the aqueous equilibrium [Fe(H2O)6]³⁺ + C3H4N2 ⇌ [Fe(C3H4N2)(H2O)5]³⁺ + H2O, ligand, in any protonation state: imidazole by PBE0-D3(BJ)/SMD//B3LYP-D4 with no outer waters (remark: the same calculation in ωB97M-V/SMD missed its lab check; the method's mean absolute error on like measurements is 8.8 log units) → log₁₀ K$_{bind}$ (25 °C) 6.5
4H-SiC, interstitial boron atom ($\mathrm{B_{i}}$), 4H polytype, charge +1, no free-carrier scattering, 1e20 defects/cm³, averaged over directions by HSE06 (partly with r2SCAN force constants) + T-matrix and Boltzmann transport (remark: the same calculation in r2SCAN missed its lab check on dopants that give free carriers; the defect's scattering is probably a little low; from a small supercell, whose images affect the defect strongly) → κ$_{lat}$ at 300 K with defect-induced IFC changes alone (defect mass set to zero) 291 W/(m K)
zinc-blende GaAs in F-43m, B on Ga's site next to interstitial H, charge +1 by r2SCAN meta-GGA (remark: such values missed their lab check; one k-point can split like atoms by about 0.3 eV) → initial-state shift in As 3d core-electron binding energy (ΔCEBE) from its perfect-crystal value, for a single atom 1.2 Å from the defect center 1.02 eV, initial-state contribution to the As 3d XPS binding-energy shift from the pristine crystal, averaged over 2 atoms 2.6 Å from the defect centre 0.46 eV, initial-state shift in As 3d core-electron binding energy (ΔCEBE) from its perfect-crystal value, for a single atom 3.3 Å from the defect center 0.43 eV, initial-state contribution to the As 3d XPS binding-energy shift from the pristine crystal, averaged over 2 atoms 3.8 Å from the defect centre 0.35 eV, initial-state shift in As 3d core-electron binding energy (ΔCEBE) from its perfect-crystal value, for a single atom 5.0 Å from the defect center 0.36 eV
H-covered AlN(000$\bar{1}$) surface, reaction Ga(C2H5)3(g) + H* → Ga(C2H5)2* + C2H6(g) (exchange with a surface group; the molecule's C atom bonds to the surface group's H atom, and the rest of the molecule stays on the surface) at a surface N atom, H on three top atoms in four, 1.00 nm² cell by r2SCAN+rVV10 → transition-state interatomic distance of the C–H bond made in the reaction 1.33 Å, R(Ga-C) in the transition-state geometry, bond broken 2.36 Å, R(N-H) in the transition-state geometry, bond broken 1.45 Å, lower bound on the imaginary vibrational wavenumber of the transition state 1195 cm⁻¹
face-centered cubic Ir, interstitial boron diffusion, path: the lowest for long-range travel by DFT (PBEsol) → migration barrier E$_m$ 2.44 eV
wurtzite ZnO, magnesium-vacancy pair ($\mathrm{Mg_{Zn}}$–$\mathrm{V_{Zn}}$), charge 0, spin 1, about C1 symmetry, nucleus: O with 3 Zn at 2.00 to 2.01 Å, 3.66 Å from the atom with the most spin by DD-PBE0 on HSE06 geometries → Fermi contact hyperfine coupling a$_{iso}$ of ¹⁷O -26.0 MHz, electron–nuclear dipolar coupling constant T for ¹⁷O (A∥ = A$_{iso}$ + 2T) -61.2 MHz, quadrupolar coupling constant χ of oxygen-17 -12.7 MHz, net spin within the atom's Voronoi cell 0.832 electrons
monoclinic ZrO$_2$, rhenium incorporated on the zirconium sublattice ($\mathrm{Re_{Zr}}$), net spin 1 μB at charge -4 and 0 μB at charge -5 by DD-r2SCAN (remark: one charge is never the lowest (negative U)) → mass-weighted structural difference ΔQ = (Σ m$_i$ ΔR_i²)^½ between charge states -4 and -5 1.90 amu^½ Å, largest atom displacement on changing charge state, -4/-5 0.12 Å
Zr2Si in I4/mcm, Zr vacancy by RPBE + transition-state theory with r2SCAN vibrations (remark: the same calculation in r2SCAN missed its lab check on diffusion in compounds) → log10 of the defect diffusion coefficient along the c axis in cm²/s at 300 °C -15.5
gas-phase ion-pair formation e⁻ + AlMe2(NEtMe) → AlMe(NEtMe)⁺ + CH3⁻ + e⁻ by r2SCAN-D4//ωB97X-D3(BJ) (remark: not checked against measurements) → 0 K thermochemical limit for the reaction 9.37 eV
isolated system of one neutral carbon atom and one neutral palladium atom, lowest electronic state found, head-on collision, by centre-of-mass energy by scalar-relativistic ωB97M-V (remark: not checked against measurements) → distance of closest approach at 1000 eV 0.4087 Å, distance of closest approach at 3000 eV 0.2636 Å
the gas-phase ligand exchange MoF5 + SiH2Cl2 → MoClF4 + SiH2ClF by r2SCAN-D4//ωB97X-D3(BJ) (remark: not checked against measurements) → molar reaction enthalpy Δ$_r$H at T = 298 K -47.6 kJ mol⁻¹
solution-phase equilibrium C$_2$H$_2$O$_2$S²⁻ + [Cu(H$_2$O)$_6$]²⁺ ⇌ [Cu(C$_2$H$_2$O$_2$S)(H$_2$O)$_3$]⁰ + 3 H$_2$O (solvent: water), ligand, in any protonation state: thioglycolate by PBE0-D3(BJ)/SMD//B3LYP-D4 with no outer waters (remark: the same calculation in ωB97M-V/SMD missed its lab check; the method's mean absolute error on like measurements is 8.8 log units) → log₁₀ K$_{bind}$ (25 °C) 34.6
orthorhombic TiSi$_2$ in No. 63, silicon interstitial ($\mathrm{Si_{i}}$) by r2SCAN + transition-state theory with r2SCAN vibrations (remark: this method missed its lab check on diffusion in compounds) → log10 of the defect diffusion coefficient along the c axis in cm²/s at 300 °C -10.4
a-InGaZnO$_4$ obtained at a quenching rate of 3 K ps⁻¹, O atom (bonded to 1 In, 1 Ga and 2 Zn at 1.84 to 2.24 Å), defect-free, quenched sample 3 by LAK on r2SCAN geometries (remark: such values missed their lab check; a learned potential made the glass) → ¹⁷O quadrupolar coupling constant C_Q -2.66 MHz
a shorted capacitor of wurtzite AlN (0001) between NiSi2(110) electrodes, 8 cation planes thick, fluorite-type NiSi2 strained to fit the film, abrupt single-domain model, planes counted from the interface that the polarization points away from by r2SCAN+rVV10 (remark: not checked against measurements; an electrode reconstructed) → avg. cation Bader charge, cation plane no. 7 2.40 e, avg. cation Bader charge, cation plane no. 8 2.29 e
Cu3Au-type NaPb$_3$, r2SCAN structure by HSE06 + Boltzmann transport with a constant mean free path (remark: the same calculation in r2SCAN missed its lab check) → ordinary low-field Hall coefficient R$_H$ at 295 K (negative for electrons) -0.936 ×10⁻¹⁰ m³/C
Si-I, interstitial vanadium atom, charge +2, spin 3/2, about Td symmetry, nucleus: Si with 4 Si at 2.36 to 2.42 Å and 1 V at 2.76 Å, 2.76 Å from the atom with the most spin, mean of 6 alike by PBEsol on HSE06 geometries (remark: the isotropic part lacks core polarization) → ²⁹Si isotropic hyperfine coupling constant -0.60 MHz, ²⁹Si anisotropic hyperfine parameter b (with A∥ = a + 2b) -3.16 MHz
N-vacancy defect near the interface between Si$_3$N$_4$ and Si(001), 0.1 Å into the Si from interface 1, at a site bonded to 3 Si by HSE06 hybrid DFT (remark: one site in one model; this method missed its lab check) → vertical trap level E$_T$ − E$_V$(Si) for charge 0 → -1 1.24 eV, E$_{relax}$ after vertical transition (0 → -1) 0.43 eV, vertical trap level E$_T$ − E$_V$(Si) for charge -1 → 0 0.38 eV, E$_{relax}$ after vertical transition (-1 → 0) 0.42 eV, mass-weighted atomic displacement on charge capture or emission, ΔQ (0/-1) 3.0 amu^½ Å
anatase TiO2 with 1 N for O and 1 F for O in 8 formula units, lowest arrangement found, stress-free, space group Cmm2, the ideal anatase cell's axes a ≤ b, single domain at 0 K and fixed strain by r2SCAN+rVV10 with PBEsol's Born charges and ε∞ (remark: this method missed its lab check) → differential permittivity along b averaged over fields from −1 to +1 MV/cm 60.1, P$_{ind}$ along b at 1 MV/cm 5.23 μC cm⁻², stored energy density ∫E dP from 0 to 1 MV/cm along b 2.60 J/cm³
orthorhombic LuNiC$_2$ in No. 38, r2SCAN structure, axes a < b < c by r2SCAN + Boltzmann transport with a constant mean free path (remark: not checked against measurements; the lattice has imaginary phonons at 295 K in one or more functionals) → [ρ(B) − ρ(0)]/ρ(0) (orbital, B ⊥ J, mean of three axes, Bλ = 100 T nm) 0.43 %, [ρ(B) − ρ(0)]/ρ(0) (orbital, B ⊥ J, mean of three axes, Bλ = 1000 T nm) 19 %, longitudinal orbital MR (three-axis average, field × mean free path = 100 T nm) 0.19 %, longitudinal orbital MR (three-axis average, field × mean free path = 1000 T nm) 11 %
the gas-phase dissociative ionization e⁻ + Os(OH)4 → Os(OH)3 + OH⁺ + 2 e⁻ by CCSD(T)//ωB97X-D3(BJ) (remark: not checked against measurements; a ground state's spin is unsure) → 0 K thermochemical limit for the reaction 16.08 eV
HfBr$_4$(s), molecular crystal, space group Pa-3, 8 formula units per primitive cell, hypothetical packing copied from the Ti analogue by r2SCAN-D4//rev-vdW-DF2 (remark: the same calculation in rev-vdW-DF2 missed its lab check on differences between like compounds; the real compound may be bridged, and far less volatile) → static sublimation energy without vibrational contributions 50.0 kJ mol⁻¹, Δ$_{sub}$H at 298 K 45.1 kJ mol⁻¹, D4 dispersion contribution to the static sublimation energy 31.7 kJ mol⁻¹
perovskite CaTiO3 with 1 Mg for Ca in 8 formula units, stress-free, space group Pm, pseudocubic axes a ≤ b ≤ c, single domain at 0 K and fixed strain by DFT (PBEsol) (remark: the same calculation in r2SCAN+rVV10 missed its lab check; the cell is polar, so this may be a frozen ferroelectric's response; r2SCAN+rVV10 overestimates undoped CaTiO3's permittivity) → average static dielectric constant 171, ε$_a$(0) 207, static dielectric tensor component ε$_{bb}$ 236, c-axis static κ 69.5
interstitial O solute at the asymmetric 53° boundary with planes (12 -10 -2 3) and (-4 -6 10 13) in hcp Ru, site ranked 153 of 161 from the most stable by a learned potential, 0.77 solute atoms per nm² by r2SCAN meta-GGA → minimum O–Ru separation 1.95 Å, Bader-analysis charge state of the oxygen solute (negative = electrons gained) -1.05 e, V$_{Voronoi}$(O solute) 9.1 Å3